Computed values

- (2×1) phase of Cl-covered Ge(001), reaction SiH4(g) + Cl* → H* + SiH3Cl(g) (exchange with a surface group; the two bonds swap partners) at a surface Ge atom, 2.56 nm² surface cell: transition-state theory on rev-vdW-DF2//r2SCAN+rVV10 (remark: not checked against measurements) log10 of the rate of crossing the barrier in s⁻¹ (from the gas at 1 Torr, per free site, 300 °C) -6.6, log10 of the rate of crossing the barrier in s⁻¹ (from the gas at 1 Torr, per free site, 400 °C) -5.1, log10 of the rate of crossing the barrier in s⁻¹ (from the gas at 1 Torr, per free site, 500 °C) -4.0
- α-cristobalite SiO2(101) with 4.9 single Si-OH groups per nm², reaction O-SiH3* + H2O2 → O-SiH2(OH)* + H2O (oxidant's insertion; following O-H* + SiH3(NiPr2) → O-SiH3* + HNiPr2; the grafted Si is bonded to one O of the surface), 1.63 nm² surface cell: transition-state theory on ωB97M-V//r2SCAN+rVV10 (remark: not checked against measurements) log10 of the rate of crossing the barrier in s⁻¹ (from the gas at 1 Torr, per free site, 100 °C) -10.2, log10 of the rate of crossing the barrier in s⁻¹ (from the gas at 1 Torr, per free site, 200 °C) -8.0, log10 of the rate of crossing the barrier in s⁻¹ (from the gas at 1 Torr, per free site, 300 °C) -6.5, log10 of the rate of crossing the barrier in s⁻¹ (from the gas at 1 Torr, per free site, 400 °C) -5.5, log10 of the rate constant of crossing the barrier in s⁻¹ (from an intermediate, 100 °C) -8.4, log10 of the rate constant of crossing the barrier in s⁻¹ (from an intermediate, 200 °C) -4.2
- clean (001) surface of silicon with 2×1 periodicity, reaction SiH3CH3(g) → SiH2CH3* + H* (dissociative adsorption) at the two atoms of one dimer (bare Si and bare Si), 2.36 nm² surface cell: transition-state theory on r2SCAN+rVV10 (remark: this method missed its lab check on barriers) log10 of the rate of crossing the barrier in s⁻¹ (from the gas at 1 Torr, per free site, 400 °C) 3.5, log10 of the rate of crossing the barrier in s⁻¹ (from the gas at 1 Torr, per free site, 600 °C) 3.2, log10 of the rate of crossing the barrier in s⁻¹ (from the gas at 1 Torr, per free site, 800 °C) 3.0, log10 of the rate of crossing the barrier in s⁻¹ (from the gas at 1 Torr, per free site, 1000 °C) 3.0, log10 of the rate constant of crossing the barrier in s⁻¹ (from the adsorbed state, 400 °C) 10.0, log10 of the rate constant of crossing the barrier in s⁻¹ (from the adsorbed state, 600 °C) 10.6
- hydroxylated β-Ga2O3(010), with 5.8 terminal OH and 5.8 bridging OH per nm², reaction O-H* + ZnCl2 → O-ZnCl* + HCl (first ligand exchange), 1.37 nm² cell: transition-state theory on rev-vdW-DF2//r2SCAN+rVV10 (remark: r2SCAN+rVV10 missed its lab check on barriers; a higher saddle may lie on the way; a lower path may exist; the saddle covers only a later part of the step) log10 of the rate of crossing the barrier in s⁻¹ (from the gas at 1 Torr, per free site, 400 °C) 4.2, log10 of the rate constant of crossing the barrier in s⁻¹ (from the start of the path, 100 °C) 0.4, log10 of the rate constant of crossing the barrier in s⁻¹ (from the start of the path, 200 °C) 3.1, log10 of the rate constant of crossing the barrier in s⁻¹ (from the start of the path, 300 °C) 4.9, log10 of the rate constant of crossing the barrier in s⁻¹ (from the start of the path, 400 °C) 6.1
- Cl-covered Si(001)-2×1, reaction SiH3(g) + Cl* → SiH3Cl(g) (abstraction by a radical) at a surface Ge atom next to Ge, 2.36 nm² cell: transition-state theory on rev-vdW-DF2//r2SCAN+rVV10 (remark: r2SCAN+rVV10 missed its lab check on barriers; a barrierless path may exist) log10 of the rate of crossing the barrier in s⁻¹ (from the gas at 1 Torr, per free site, 400 °C) 4.9, log10 of the rate of crossing the barrier in s⁻¹ (from the gas at 1 Torr, per free site, 600 °C) 4.7, log10 of the rate of crossing the barrier in s⁻¹ (from the gas at 1 Torr, per free site, 800 °C) 4.7, log10 of the rate of crossing the barrier in s⁻¹ (from the gas at 1 Torr, per free site, 1000 °C) 4.7
- NH2/NH-terminated β-Si3N4(0001) (6.0 NH2/nm², 6.0 NH/nm²), etch step (*N)2(*NH)SiF + H2O(g) → (*N)2SiF(OH)···*NH2 (H2O adding across the Si-N back bond (to *NH); biaxially strained by +2%), 1.56 nm² surface cell: transition-state theory on rev-vdW-DF2//r2SCAN+rVV10 (remark: r2SCAN+rVV10 missed its lab check on barriers) log10 of the rate of crossing the barrier in s⁻¹ (from the gas at 1 Torr, per free site, 25 °C) -16.6, log10 of the rate of crossing the barrier in s⁻¹ (from the gas at 1 Torr, per free site, 250 °C) -8.9, log10 of the rate of crossing the barrier in s⁻¹ (from the gas at 1 Torr, per free site, 600 °C) -4.6, log10 of the rate constant of crossing the barrier in s⁻¹ (from the adsorbed state, 25 °C) -13.1, log10 of the rate constant of crossing the barrier in s⁻¹ (from the adsorbed state, 250 °C) -2.9, log10 of the rate constant of crossing the barrier in s⁻¹ (from the adsorbed state, 600 °C) 2.5
- amorphous InGaZnO4 with an areal OH density of 6.9 groups/nm², reaction O-SiH2(NEt2)* + H2O → O-SiH2(OH)* + HNEt2 (co-reactant's ligand exchange; following O-H* + SiH2(NEt2)2 → O-SiH2(NEt2)* + HNEt2; the grafted Si is bonded to one O of the surface), 1.16 nm² surface cell: transition-state theory on RPBE//r2SCAN+rVV10 (remark: r2SCAN+rVV10 missed its lab check on barriers; a lower path may exist; one patch of a glass that a learned potential made) log10 of the rate of crossing the barrier in s⁻¹ (from the gas at 1 Torr, per free site, 100 °C) -6.1, log10 of the rate of crossing the barrier in s⁻¹ (from the gas at 1 Torr, per free site, 200 °C) -4.6, log10 of the rate of crossing the barrier in s⁻¹ (from the gas at 1 Torr, per free site, 300 °C) -3.6, log10 of the rate of crossing the barrier in s⁻¹ (from the gas at 1 Torr, per free site, 400 °C) -2.9, log10 of the rate constant of crossing the barrier in s⁻¹ (from the adsorbed state, 100 °C) 1.3, log10 of the rate constant of crossing the barrier in s⁻¹ (from the adsorbed state, 200 °C) 3.5
- otherwise H-covered 4H-SiC(000-1), reaction SiH2Cl2(g) → SiH2Cl* + Cl* (dissociative adsorption) at two neighbouring top atoms (bare C and bare C), 0.98 nm² cell: transition-state theory on rev-vdW-DF2//r2SCAN+rVV10 (remark: r2SCAN+rVV10 missed its lab check on barriers; a barrierless path may exist; a spin crossing wasn't calculated; its electronic state is in doubt) log10 of the rate of crossing the barrier in s⁻¹ (from the gas at 1 Torr, per free site, 1100 °C) 2.7, log10 of the rate of crossing the barrier in s⁻¹ (from the gas at 1 Torr, per free site, 1350 °C) 2.7, log10 of the rate of crossing the barrier in s⁻¹ (from the gas at 1 Torr, per free site, 1600 °C) 2.8